Calculated properties

Calculations on dissociative attachment (e + ZnBr → Zn + Br⁻, gas phase) with ωB97M-V//ωB97X-D3(BJ) (remark: not checked against measurements) yield a minimum energy thermochemically required for the reaction at 0 K of -1.68 eV.
With ωB97M-V//ωB97X-D3(BJ), we obtain for the gas-phase ion-pair formation e⁻ + SnF4(OMe2) → SnF4⁻ + Me2O⁺ + e⁻ (remark: not checked against measurements) a minimum energy thermochemically required for the reaction at 0 K of 8.18 eV.
With ωB97M-V//ωB97X-D3(BJ), we obtain for the gas-phase dissociative electron attachment e⁻ + Zn(MeCp) → Zn + MeCp⁻ (remark: not checked against measurements) a minimum energy thermochemically required for the reaction at 0 K of -1.07 eV.
With PBE0-D3(BJ)//ωB97X-D3(BJ), we obtain for the gas-phase dissociative ionization e⁻ + SiCl2(NCO) → SiCl(NCO) + Cl⁺ + 2 e⁻ (remark: not checked against measurements) a minimum energy thermochemically required for the reaction at 0 K of 16.01 eV.
Calculations on the Ru(CO)₂(N₂)⁻ + CO channel of dissociative attachment to Ru(CO)₃(N₂) in the gas phase with CCSD(T)//ωB97X-D3(BJ) (remark: not checked against measurements; some of this molecule's thresholds have a large triples correction) yield a minimum energy thermochemically required for the reaction at 0 K of 0.13 eV.
With CCSD(T)//ωB97X-D3(BJ), we obtain for dissociative ionization of gaseous AsCl₂(SH) by electron impact to give AsCl₂ + SH⁺ + 2 e⁻ (remark: not checked against measurements) a minimum energy thermochemically required for the reaction at 0 K of 12.81 eV.
Calculations on the reaction BH₂(AsH₃)(g) + e⁻ → BH₂⁺(g) + AsH₃(g) + 2e⁻ with PBE0-D3(BJ)//ωB97X-D3(BJ) (remark: not checked against measurements; the neutral has a lower form) yield a minimum energy thermochemically required for the reaction at 0 K of 9.67 eV.
With ωB97M-V//ωB97X-D3(BJ), we obtain for the dissociation of an isolated MnOBr molecule into MnBr and O⁻ upon capture of a free electron (remark: not checked against measurements; spin-contaminated) a minimum energy thermochemically required for the reaction at 0 K of 2.57 eV.
With ωB97M-V//ωB97X-D3(BJ), we obtain for the Mo(C₄H₆)(CO)₃⁻ + CO channel of dissociative attachment to Mo(C₄H₆)(CO)₄ in the gas phase (ligand: butadiene) (remark: not checked against measurements) a minimum energy thermochemically required for the reaction at 0 K of -0.33 eV.
With r2SCAN-D4//ωB97X-D3(BJ), we obtain for the ionizing collision of an electron with a free LaCl₃ molecule producing LaCl₂ + Cl⁺ + 2e (remark: not checked against measurements) a minimum energy thermochemically required for the reaction at 0 K of 18.29 eV.
With ωB97M-V//ωB97X-D3(BJ), we obtain for the gas-phase ion-pair formation e⁻ + WCl4Br → WCl4⁺ + Br⁻ + e⁻ (remark: not checked against measurements) a minimum energy thermochemically required for the reaction at 0 K of 6.95 eV.
With ωB97M-V//ωB97X-D3(BJ), we obtain for the gas-phase dissociative ionization e⁻ + SiF3(NHMe) → SiF2(NHMe)⁺ + F + 2 e⁻ (remark: not checked against measurements) a minimum energy thermochemically required for the reaction at 0 K of 14.21 eV.